Simulation summary

Within r²SCAN, InO (No. 139) (+2% isotropic strain within the (001) plane) is found to have a theoretical band gap Eg of 0.75 eV.
gamma-InSe (-1.6% [11-20] uniaxial strain) was studied in mTASK (remark: doubtful: the run may have ended in a false, metastable or unconverged electronic or spin state), where its theoretical band gap Eg equals 1.78 eV. When unstrained InSe (rhombohedral, R3m) is measured, the band gap is 1.32 eV (indirect).